Calculated properties

1. α-cristobalite SiO2(101) with 4.9 single silanols per nm², band of the antisymmetric Si-C stretch of CH3 bonded to Si (mixed with the rock of CH3 bonded to Si; one mode per cell) at the reacting site before the step O-SiMe3* + ZnEt2 → O-ZnEt* + SiMe3Et (earlier: SiMe3(NMe2) binds at O-H and loses NMe2 as HNMe2), 1.6 nm² cell: r²SCAN+rVV10 (remark: less sure, as it couples to atoms that were held) share of the named motion in the band 43 %
2. Si(100)-(2×1):H with one H bonded to each Si of every dimer, band of the wag of BH2 bonded to B (mixed with the wag of H bonded to two B; torsion of BH2 bonded to B; one mode per cell) at the reacting site after the step Si-H* + B2H6 → Si-B2H5* + H2, 1.2 nm² surface cell: r²SCAN+rVV10 (remark: the product may have lower forms) share of the named motion in the band 53 %
3. β-Si3N4(0001) with 6.0 NH2 and 6.0 NH per nm², band of the Hf-N stretch of NH2 bonded to Hf and N (mixed with the symmetric Hf-N stretch of NH2 bonded to Hf and Si; one mode per cell) at the reacting site after the step N-HfCl3* + N2H4 → N-HfCl2(NHNH2)* + HCl (earlier: HfCl4 binds at N-H and loses Cl as HCl), 1.5 nm² cell: r²SCAN+rVV10 (remark: the product may have lower forms; less sure, as it couples to atoms that were held) share of the named motion in the band 50 %
4. OH-functionalized 4H-SiC(0001) with one group per top-layer Si atom, band of the torsion of OH bonded to Si (one mode per cell) at the reacting site after the step O-H* + Hf(NMe2)4 → O-Hf(NMe2)3* + HNMe2, 1.0 nm² surface cell: r²SCAN+rVV10 (remark: an idealized termination; the product may have lower forms) share of the named motion in the band 60 %